Computed values

r2SCAN with semicore states run on InGaZnO4 in a low-density amorphous state at 5.53 g/cm³, Zn atom (bonded to 4 O at 1.91 to 2.06 Å), quenched structure 6, no defects (remark: such values missed their lab check; a learned potential made the glass) finished: ⁶⁷Zn quadrupole coupling constant (C_Q) = -24.5 MHz
r2SCAN+rVV10 run on methylated amorphous SiO2 (a model of SiOCH), with 2.8 Si-CH3 and 1.4 OH per nm², reaction OH* + Hhfac → hfac* + H2O (Hhfac = hexafluoroacetylacetone (enol)), 1.45 nm² cell (remark: one patch of a glass that a learned potential made; the slab may have a lower form) finished: product-state length of the newly formed Si–O bond = 1.65 angstrom
RPBE//r2SCAN+rVV10 run on bulk InF3 (space group R-3c), etch reaction InF3(s) + HCOOH(g) → InF2(HCOO)(g) + HF(g) (remark: only r2SCAN+rVV10 has a lab check's verdict) finished: overall ΔE per removed atom = 1.52 eV
r2SCAN ΔSCF on r2SCAN+rVV10 geometries run on amorphous Al2O3 with 7.2 OH per nm², surface O atom (bonded to 2 Al, and to Hf of the adsorbate; 1.3 Å below the adsorbate-free surface's top heavy atom) beside the adsorbed product of the step O-H* + HfCl4 → O-HfCl3* + HCl, coverage 0.90 per nm² (remark: its lab check passed, but had no case like this; one small patch, and a learned potential made the glass; the surface is metastable, as it has a lower form; the product may have lower forms) finished: E_B(O 1s) (adsorbate-free surface E_vac = 0, calibrated to one experimental line) = 535.55 eV, XPS chemical shift of O 1s from the substrate component = -0.48 eV, initial-state part of BE(O 1s) − BE(substrate O 1s) = -0.19 eV, final-state contribution to the O 1s core-level shift relative to the substrate peak = -0.29 eV
LAK on r2SCAN geometries run on amorphous In-Ga oxide (In:Ga = 1:2), In atom (bonded to 5 O; 2.49 Å from the defect) at interstitial H (charge -1; as a hydroxyl; nearest metals Ga at 2.4 Å, In at 2.5 Å, In at 2.8 Å, Ga at 2.9 Å and Ga at 3.0 Å) (remark: such values missed their lab check, which had only other elements; a learned potential made the glass; it may ionize in a larger cell; metals trap two of the electrons, and in HSE06 such forms are almost never as stable as charge +1) finished: ¹¹⁵In NQCC (C_Q) = -337 MHz
rev-vdW-DF2 run on atomic H adsorbed on Rh(111) precovered with 4.0 C per nm², 1.01 nm² cell (remark: this method missed its lab check on clean surfaces) finished: formation energy E_f with respect to gaseous H2 = -0.41 eV, change in E_ads with respect to the pristine surface (positive = less strongly bound) = 0.11 eV
r2SCAN with HSE06 band edges run on FeSi-type ruthenium monosilicide (space group P213), Ta interstitial defect (Ta_i) (remark: a lower state may be missing; the guest may have taken a host atom's site; a further charge may be stable; this method missed its lab check) finished: highest stable charge q = 3 e, q_min (lowest stable charge state) = 0.00 e
rev-vdW-DF2//r2SCAN+rVV10 run on initially bare RuAl(110), after adsorbing 8.0 I per nm², reaction 1/2 I2(g) → I(surface), 1.00 nm² cell (remark: r2SCAN+rVV10 missed its lab check; r2SCAN+rVV10's magnetism here may be an artefact) finished: mean energy change of the reaction on going from zero to this coverage = -1.66 eV, incremental reaction energy, averaged from 4.0 per nm² up to this coverage = -1.16 eV
transition-state theory on r2SCAN+rVV10 run on amorphous Ta2O5 with 4.7 OH per nm², tricarbonyl(trimethylenemethane)ruthenium adsorbed on a full inhibitor layer of acetic acid (bound by AcOH + OH* → C2H3O2* + H2O; 3.9 per nm²), 1.27 nm² cell, gas at 10 Pa (remark: not checked against measurements; one patch of a glass that a learned potential made; the slab has a lower form; with estimated vibrations) finished: log10 of the equilibrium fractional coverage by the intact molecule at 250 °C, ignoring reactions = -6.0
r2SCAN+rVV10 run on Pca2_1 HfO2:Sn with 3.12% Sn on the cation sublattice and 3.12% uncompensated O vacancies on the O sublattice, zero external stress, one Hf31SnO62 SQS supercell, one domain, index 1 for the long axis and 3 for the polar axis, pointing along P relative to fluorite (remark: not checked against measurements) finished: piezoelectric modulus e33 = -1.30 C m⁻², piezoelectric modulus e31 = -1.65 C m⁻², piezoelectric modulus e32 = -1.58 C m⁻², piezoelectric modulus e15 = -0.26 C m⁻², piezoelectric modulus e24 = 0.57 C m⁻²
rev-vdW-DF2 run on Hf(N(CH3)2)3N adsorbed on Hf/N-terminated HfN(100) (remark: the program warned about an electronic state) finished: shortest Hf–N bond length between adsorbate and surface = 2.44 angstrom, shortest adsorbate-surface Hf-Hf bond length = 3.09 angstrom, shortest N–Hf bond length between adsorbate and surface = 1.98 angstrom, max. Hf-N bond length (adsorbate) = 2.32 angstrom, max. C-N bond length (adsorbate) = 1.48 angstrom
harmonic transition-state theory on optB88-vdW//rev-vdW-DF2 run on reaction Al(EtCp)I* → Al(EtCp)* + I* on Al/Co-terminated CoAl(110) (remark: the same calculation in rev-vdW-DF2 missed its lab check on barriers; an earlier saddle may be higher) finished: log₁₀ of the forward rate constant k_f (s⁻¹) at 200 °C = 6.6, log₁₀ of the forward rate constant k_f (s⁻¹) at 300 °C = 7.5, log₁₀ of the forward rate constant k_f (s⁻¹) at 400 °C = 8.2, base-10 logarithm of the per-site reverse rate constant in s⁻¹ at 300 °C and unit coverages = 2.0
r2SCAN+rVV10 run on chlorine-passivated silicon (110) surface, reaction GeH4(g) + Cl* → GeH3* + HCl(g) (exchange with a surface group; the two bonds swap partners) at a surface Si atom, periodic surface cell, 1.25 nm² (remark: not checked against measurements; includes a rearrangement after desorption; includes the strain of a crowded layer) finished: overall energy barrier including desorption (largest rise from any state to a later one) = 3.54 eV
r2SCAN ΔSCF on r2SCAN+rVV10 geometries run on clean Si-Co-Si trilayer-terminated CoSi2(111), Al atom (bonded to 3 Cl, and to Co of the surface) of intact adsorbed AlCl3, adsorbate coverage of 0.91 per nm² (remark: not checked against measurements) finished: XPS chemical shift of Al 2p3/2 vs. Al bonded to 3 Cl in AlCl3(g) (adsorbate-free surface work function added) = -3.21 eV, Al 2p3/2 binding-energy shift excluding final-state relaxation, with the pre-adsorption surface work function added (reference: Al bonded to 3 Cl in gas-phase AlCl3) = -0.45 eV, screening contribution to the Al 2p3/2 binding energy shift with respect to Al bound to 3 Cl in gaseous AlCl3, with the work function of the adsorbate-free surface added = -2.76 eV
RPBE//rev-vdW-DF2 run on an adlayer of (CH3)3CN on Mo(111), 1.55 nm² cell (remark: not checked against measurements; the surface itself rearranges; a forced packing, past saturation) finished: average formation energy ΔE_form per adsorbed species at 5.2 adsorbates/nm², with gaseous CH4, NH3 and H2 as references = 5.30 eV
DD-r2SCAN run on m-zirconia, substitutional Re on the Zr site (Re_Zr), spin magnetic moments of 0 and 1 μB in charge states +3 and +2, respectively finished: ΔQ (+3/+2) = 1.71 amu^½ Å, largest shift in atomic position between the relaxed +3 and +2 charge states = 0.14 angstrom
HSE06 on r2SCAN geometries run on Ga2O3 with an amorphous structure, O atom (bonded to 3 Ga at 1.87 to 2.15 Å), quenched structure 2, no defects (remark: such values missed their lab check; a learned potential made the glass) finished: ¹⁷O quadrupolar coupling constant C_Q = 5.16 MHz
r2SCAN+rVV10 run on Ir(111)-(2×2)-O (θ = 1/4, fcc sites), Hf atom (bonded to 4 Cl, and to O of the surface) of intact adsorbed HfCl4, adsorbate coverage of 0.98 per nm² finished: shortest Hf-Cl bond distance = 2.31 angstrom, max. Hf-Cl bond distance = 2.54 angstrom, adsorbate–surface Hf–O bond length = 2.12 angstrom, z coordinate relative to the highest non-hydrogen atom of the slab without adsorbate = 1.6 angstrom
PBEsol on r2SCAN+rVV10 geometries run on free-standing Hf0.5Zr0.5O2 slab (parent phase: polar orthorhombic Pca21, orientation: (010), cation layers: 6), c-axis polarization, plane-by-plane Hf/Zr alternation, top and bottom each with 1 NH in place of O per 27 Å² cell (remark: not checked against measurements) finished: γ_surf (mean of both faces, relative to the crystal and free NH3 and H2O at 0 K) = 2.55 J/m2, energy measured from bulk monoclinic (P21/c) and reservoirs of free NH3 and H2O at 0 K = 760.1 meV per cation, E(parent bulk) − E(monoclinic P21/c bulk) = 55.2 meV per cation, surface functionalization energy per O replaced by NH (from the bare film, reactant NH3, byproduct H2O, negative if downhill) = 1.237 eV
r2SCAN with semicore states run on amorphous In2O3, O atom (bonded to 4 In at 2.13 to 2.29 Å), defect-free, quenched sample 4 (remark: such values missed their lab check; a learned potential made the glass) finished: ¹⁷O quadrupolar coupling constant C_Q = -2.15 MHz
RPBE//rev-vdW-DF2 run on reaction Ti(C6H6)2(g) + 3 AlH3(N(CH3)3)(g) → Al3Ti(s) + C6H6(g) + 3 N(CH3)3(g) + 9/4 C2H4(g) + 3/2 CH4(g) (remark: this method missed its lab check, putting depositions too far uphill) finished: reaction energy from total electronic energies = -4.17 eV, Δ_rG at 200 °C, p_i = 1 bar for every gas = -6.22 eV, Δ_rG at 300 °C, p_i = 1 bar for every gas = -6.74 eV, Δ_rG at 400 °C, p_i = 1 bar for every gas = -7.26 eV
DD-PBE0 on HSE06 geometries run on monoclinic HfO2 (space group P21/c), Fe on Hf's site, charge +2, spin 3, about C1 symmetry, nucleus: O with 1 Fe at 1.80 Å and 2 Hf at 2.16 to 2.18 Å, 1.8 Å from the atom with the most spin (remark: a lower, rearranged state exists) finished: isotropic hyperfine interaction with the oxygen-17 nucleus = -5.02 MHz, axial component of the ¹⁷O hyperfine tensor, (A∥ − A_iso)/2 = -3.58 MHz, oxygen-17 quadrupole coupling constant (QCC) = -4.88 MHz, net spin within the atom's Voronoi cell = 0.147 electrons
ωB97M-V with measured sublimation enthalpies and rev-vdW-DF2's formation energy of the solid run on reaction 3 Mo(CO)6(g) + 2 SiHCl3(g) → Mo3Si(s) + SiCl4(g) + 18 CO(g) + 2 HCl(g) (remark: this method missed its lab check) finished: ΔH(298 K) of reaction = 6.74 eV
RPBE//rev-vdW-DF2 run on SiFI3 adsorbed at the Ni-terminated (100) face of δ-Ni2Si, with axes b < a < c (remark: the same calculation in rev-vdW-DF2 missed its lab check) finished: adsorption energy E_ads (negative = bound) = -0.47 eV, formation energy relative to HF(g), SiH4(g), HI(g) and H2(g) = -3.28 eV
r2SCAN+rVV10 run on β-ZrF4 (-111) surface, reaction Zr(CH3)2* + 2 F* → Zr vacancy + ZrF2(CH3)2(g) at a top Zr atom (originally bonded to 6 F), 1.80 nm^2 surface supercell (remark: not checked against measurements) finished: desorption energy (E_des) of the etch product = 2.17 eV
r2SCAN-D4//ωB97X-D3(BJ) run on reaction SbCl2(g) + e⁻ → SbCl(g) + Cl⁻(g) (remark: not checked against measurements) finished: E_th (thermochemical, 0 K) = -0.30 eV
rev-vdW-DF2//r2SCAN+rVV10 run on clean (0001) facet of Ru, inhibitor layer of 1-hexyne (bound by BuCCH → C6H9* + ½ H2), simulation cell cross-section 1.57 nm² (remark: r2SCAN+rVV10 missed its lab check on layers' densities and losses) finished: reaction energy per added molecule from 0 to 0.6 per nm² = -2.88 eV, reaction energy per added molecule from 0.6 to 1.3 per nm² = -2.84 eV, reaction energy per added molecule from 1.3 to 1.9 per nm² = -2.84 eV, reaction energy per added molecule from 1.9 to 2.5 per nm² = -2.76 eV, reaction energy per added molecule from 2.5 to 3.8 per nm² = -2.27 eV, reaction energy per added molecule from 3.8 to 4.4 per nm² = -2.56 eV
DFT-HSE06 run on an O vacancy near the interface of amorphous HfO2 on amorphous InGaZnO4, 0.7 Å into the amorphous InGaZnO4 from interface 1, at a site bonded to 1 Hf + 1 In + 1 Zn (remark: one site in one model) finished: net spin moment, q = +1 = 1 μ_B, shortest Hf–In separation across the vacancy, charge state +1 = 3.44 angstrom, largest Hirshfeld atomic magnetic moment, on In, in charge state +1 = 0.35 μ_B
optB88-vdW//r2SCAN+rVV10 run on amorphous Si2N2O substrate exposing 1.7 NH2, 3.4 OH and 3.4 NH sites per square nanometer, reaction OH* + BuSH → SBu* + H2O (BuSH = butanethiol), simulation cell cross-section 1.18 nm² (remark: not checked against measurements; its edge-sharing tetrahedra may be unusually reactive; one patch of a glass that a learned potential made; the slab has a lower form) finished: adsorbed-product state energy with respect to the isolated reactants = -0.45 eV, ΔE, separated reactants → separated products = 0.19 eV, by-product desorption energy = 0.64 eV
optB88-vdW//PBE0-D3(BJ) run on gas-phase reaction CH2CO → CH2 + CO (remark: not checked against measurements) finished: ΔH_rxn at 298 K = 358.8 kJ/mol
ωB97M-V//r2SCAN+rVV10 run on amorphous Si3N4 with 4.3 NH2 and 4.3 NH per nm², reaction [C5H7O2]* + Mo(NtBu)2(NMe2)2 → NMe2* + [C5H7O2]Mo(NtBu)2(NMe2) (Mo(NtBu)2(NMe2)2 = bis(tert-butylimido)bis(dimethylamido)molybdenum) at a full inhibitor layer of acetylacetone (enol) (bound by Hacac + NH2* → C5H7O2* + NH3; 3.4 per nm²), 1.16 nm² cell (remark: not checked against measurements; from a constrained structure, not a true saddle; its edge-sharing tetrahedra may be unusually reactive; one patch of a glass that a learned potential made; the slab has a lower form) finished: transition-state energy relative to the separated reactants = 4.50 eV
CCSD(T)//ωB97X-D3(BJ) run on the gas-phase dissociative electron attachment e⁻ + PhCN → Ph⁻ + CN, parent molecule: benzonitrile (remark: not checked against measurements) finished: E_th (thermochemical, 0 K) = 4.62 eV